Simulation summary

CdI2-type SiS₂ in P-3m1, no. 164, -1.5% biaxial strain in the (0001) plane; LDA; lowest q = 0 optical phonon frequency ν_opt (minus sign if imaginary) 238.2 1/cm
TiTaWAl in F-43m; SOGGA (remark: doubtful: the average over energy may be far from the value at the Fermi level itself, and can even change the other way); density of states within about 0.2 eV of the Fermi energy 0.345 states/eV per atom
BaScAl in I4/mmm, no. 139; PET-OMAD-S (machine-learned potential); Hill-averaged shear modulus G_H 16.19 GPa; VRH Young's modulus 41.28 GPa; single-crystal elastic constant C11 65.72 GPa; single-crystal elastic constant C12 7.75 GPa; single-crystal elastic constant C13 19.99 GPa; single-crystal elastic constant C33 48.36 GPa
SrZn₂In in F-43m, no. 216; HSE06; calculated band gap 0.0 eV